{"compound": "C2 N1 Ti6", "space_group": "#136", "method": "DFT-r2SCAN", "bulk modulus [GPa]": 202}
{"compound": "Na2 O6 Sn1 Te1", "space_group": "#163", "method": "DFT-r2SCAN", "bulk modulus [GPa]": 72}
{"compound": "Cl5 Co1 Tl3", "space_group": "#140", "method": "r²SCAN+U+rVV10", "bulk modulus [GPa]": 24}
{"compound": "Ga4 Pt2 Zn1", "space_group": "#166", "method": "DFT-r2SCAN", "bulk modulus [GPa]": 65}